Sc2CrAuC [No. 123], at 4 GPa | PET-OMat-S (machine-learned potential) (remark: without LO-TO splitting) | ω_max(Γ) 683 cm⁻¹
Sr4Au4As3P [No. 44], -1.5% biaxial strain in the (001) plane, other dimensions held | GGA-PBEsol (remark: without LO-TO splitting) | ω_max(Γ) 312 cm⁻¹
MgCd2HgS4 [No. 121], -0.5% biaxial strain in the (001) plane | GGA-PBEsol (remark: without LO-TO splitting) | ω_max(Γ) 345 cm⁻¹
B19 TiAu | PET-OMat-S (machine-learned potential) (remark: without LO-TO splitting) | ω_max(Γ) 196 cm⁻¹
HgCd3SeTe3 [No. 156] | GGA-PBEsol (remark: without LO-TO splitting) | ω_max(Γ) 179 cm⁻¹
YGa3N4 [No. 121] | r²SCAN (remark: without LO-TO splitting) | ω_max(Γ) 645 cm⁻¹
CdZnSi2SbP3 [No. 1], at 6 GPa | MACE-MPA-0 (machine-learned potential) (remark: without LO-TO splitting) | ω_max(Γ) 472 cm⁻¹
Ag8Al [No. 139], +1.5% biaxial strain in the (110) plane | EAM (force field) (remark: without LO-TO splitting) | ω_max(Γ) 220 cm⁻¹
FeSi2 [P4/mmm], +2% uniaxial strain along [001] | HSEsol (remark: without LO-TO splitting) | ω_max(Γ) 552 cm⁻¹
AlB2-type YSi2, +1.2% uniaxial strain along [1-100] | GGA-PBEsol (remark: without LO-TO splitting) | ω_max(Γ) 429 cm⁻¹
Hf3CN2 [No. 139] | SevenNet-l3i5 (machine-learned potential) (remark: without LO-TO splitting) | ω_max(Γ) 591 cm⁻¹
MoOBr2I2 [No. 12] | vdW-DF-cx (remark: without LO-TO splitting) | ω_max(Γ) 535 cm⁻¹
Rh3Ir [No. 221], +3% uniaxial strain along [001] | HSE (remark: without LO-TO splitting) | ω_max(Γ) 236 cm⁻¹
Nb3MoRu2 [Cmmm] | GGA-PBEsol (remark: without LO-TO splitting) | ω_max(Γ) 254 cm⁻¹
VMoSi3Ge [Cm], +4.5% biaxial strain in the (100) plane, other dimensions held | GGA-PBEsol (remark: without LO-TO splitting) | ω_max(Γ) 376 cm⁻¹
KGaSnS4 [No. 82], -0.75% biaxial strain in the (001) plane | r²SCAN (remark: without LO-TO splitting) | ω_max(Γ) 370 cm⁻¹